Computed values

OFR2 run on trigonal MoCu2Au2 (space group P-3m1) finished: volume = 14.9 Å³ per atom
BEEF-vdW run on NaKAuP (space group Ama2) finished: energy of formation = -0.46 eV per atom
MACE-MPA-0 (machine-learned potential) run on cubic La3CaAu (space group Pm-3m) finished: shear modulus (Hill average) = 10.04 GPa, Young's modulus (Hill average) = 27.45 GPa, elastic constant C11 = 51.59 GPa, elastic constant C12 = 25.74 GPa, elastic constant C44 = 8.48 GPa, Poisson's ratio (Hill average) = 0.367
r2SCAN run on tetragonal VTiSi (space group P4/nmm) finished: energy of formation = -0.41 eV per atom
PBEsol run on trigonal ordered Mg0.5Hg0.5Te (space group P3m1), external pressure of 3 GPa finished: lowest optical phonon at the zone centre (negative if imaginary) = 15.63 cm⁻¹
PET-OMat-S (machine-learned potential) run on monoclinic YBiO4 (space group C2/c) finished: volume = 13.6 Å³ per atom
vdW-DF3-opt1 run on Al3PAs2 (space group I-4m2) finished: lowest optical phonon at the zone centre (negative if imaginary) = 91.22 cm⁻¹
PET-OMAD-S (machine-learned potential) run on cubic ScZrRhCu (space group F-43m) (remark: without LO-TO splitting) finished: top optical phonon = 232 cm⁻¹